{"compound": "Pd2IrTe4", "space_group": "R-3m, #166", "method": "r2SCAN+rVV10", "calculated band gap E_g [eV]": 0.00}